Q: What does r2SCAN meta-GGA give for AlPSeZn in #160?
A: The magnetization M is 0.0 μB per atom.

Task: estimate the r2SCAN meta-GGA result for C2Hf3N2Sr in #166.
Answer: heat of formation -1.3 eV atom⁻¹

Q: What does r2SCAN meta-GGA give for cubic GeMg2?
A: The lattice contribution to the thermal conductivity along a at 300 K (Boltzmann transport, r2SCAN functional) is 10.11 W m-1 K-1, the lattice thermal conductivity along the b axis at 300 K (BTE, r2SCAN) is 10.11 W m-1 K-1, the c-axis lattice thermal conductivity at 300 K from the Boltzmann transport equation with r2SCAN is 10.11 W m-1 K-1, the κ-weighted median phonon MFP (r2SCAN, BTE, 300 K) is 14.6 nm, the isotropic average of the lattice thermal conductivity tensor at 300 K without isotopic disorder (phonon Boltzmann equation, r2SCAN meta-GGA) is 10.84 W m-1 K-1 and the four-phonon contribution to the total scattering rate of heat-carrying phonons at 300 K (BTE, r2SCAN) is 7.9 %.
Experimentally, it has a thermal conductivity of 6.6 W/(m K) (antifluorite, lattice part) and a thermal conductivity of 0.0628 W/(cm K), or 6.28 W/(m K).

Q: What does r2SCAN+rVV10 give for PdSe6Ta2 in #12?
A: The magnetization M is 0.0 μB per atom.

Q: What does r2SCAN+rVV10 give for Ba3Sc2Si3Te12 in #230?
A: The mean atomic volume is 34 Å³/atom.

Task: estimate the r2SCAN+rVV10 result for the (021) surface of InSb-IV in #63.
Answer: work function 4.4 eV
In the lab, InSb (F-43m) shows a work function of 4.77 eV (300 K, photoelectric emission).

Task: estimate the r2SCAN+rVV10 result for the (11-23) surface of ZnIn2Ga2As4Te in R3m.
Answer: specific surface energy 0.7 J/m²

Q: What does HSE06+D3 give for HfS3Sn in #62 (remark: without LO-TO splitting)?
A: The highest phonon wavenumber at q = 0 (without LO–TO splitting) is 350 cm-1.

Task: estimate the r2SCAN+U result for TiNbO4 in P21.
Answer: mean atomic volume 10 Å³/atom

Task: estimate the r2SCAN meta-GGA result for Be2H11Si6 in #2.
Answer: magnetization M 0.0 μB per atom

Q: What does r2SCAN meta-GGA give for Bi3Lu2Sm in #164?
A: The heat of formation is -1.0 eV atom⁻¹.

Q: What does HSE06 hybrid DFT give for O3RbTa in #148?
A: The heat of formation is -2.7 eV atom⁻¹.

Q: What does r2SCAN meta-GGA give for Ca2Cu6Mg2Zn9 in #166?
A: The bulk modulus B is 87 GPa.

Q: What does r2SCAN+rVV10 give for the (10-12) surface of MgTe in #181?
A: The specific surface energy is 0.3 J/m².

Task: estimate the r2SCAN meta-GGA result for Co2MnNi in #225.
Answer: mean atomic volume 11 Å³/atom

Task: estimate the r2SCAN meta-GGA result for Bi2Sn2Sr7 in #166.
Answer: heat of formation -0.9 eV atom⁻¹

Q: What does r2SCANh give for Bi2O13Pb2Ti4 in #44?
A: The heat of formation is -2.4 eV atom⁻¹.

Task: estimate the r2SCAN+U result for BaCoO8S2 in #147.
Answer: theoretical bandgap 3.7 eV

Task: estimate the r2SCAN0 result for B2LuO6Y in #12.
Answer: static dielectric constant ε_0 11

Q: What does SCAN give for V13O16 in Fmm2?
A: The heat of formation is -2.5 eV atom⁻¹.

Task: estimate the r2SCAN+rVV10 result for Be4MgSe5 in #36.
Answer: lattice thermal conductivity along the most conductive direction at 300 K (BTE, r2SCAN) 25.39 W m-1 K-1

Q: What does r2SCAN meta-GGA give for Gd8Mo5O48W7 in #1 (remark: without LO-TO splitting)?
A: The highest phonon wavenumber at q = 0 (without LO–TO splitting) is 1005 cm-1.

Task: estimate the isotropic Eliashberg theory in r2SCAN result for Hf2TlC in P63/mmc.
Answer: r2SCAN-based critical temperature within the isotropic Migdal–Eliashberg formalism 0.0 K

Task: estimate the r2SCAN meta-GGA result for MoReTc2 in #131.
Answer: mean atomic volume 15 Å³/atom